Calculated properties

crystal  space group  system  method  remark  width-normalized ballistic conductance at ΔEF = -0.2 eV [G₀/nm]  width-normalized ballistic conductance at ΔEF = -0.1 eV [G₀/nm]  width-normalized ballistic conductance at ΔEF = +0.1 eV [G₀/nm]  width-normalized ballistic conductance at ΔEF = +0.2 eV [G₀/nm]
zirconium nitride  No. 225  free-standing (111) slab, 3.04 nm thick,, 23 atomic layers thick, Zr-terminated top and bottom, current in the [10-1] direction at 300 K  r²SCAN  not checked against measurements; magnetic here, unlike the bulk, perhaps spuriously; functionals differ widely on its moments  20.5  22.5  24.5  26.2
titanium  No. 194  free-standing (0001) slab, 3.01 nm thick,, 13-layer slab at 300 K, current in the [11-20] direction  RPBE on rescaled r2SCAN geometries  not checked against measurements; functionals differ widely on its moments  22.5  21.8  29.8  39.8
niobium  No. 229  free-standing (110) slab, 1.17 nm thick,, slab of 5 atomic layers, ordered O adlayer (6.4 atoms/nm²) on the top surface, 300 K, transport along [001]  PBEsol on rescaled r2SCAN geometries  not checked against measurements  21.6  20.8  20.0  19.6
nickel monosilicide  No. 62  free-standing (010) slab, 3 nm thick,, slab of 18 atomic layers, ordered N adlayer (3.5 atoms/nm²) on the top surface, 300 K, transport along [100]  RPBE on rescaled r2SCAN geometries  not checked against measurements  18.3  18.6  21.0  22.0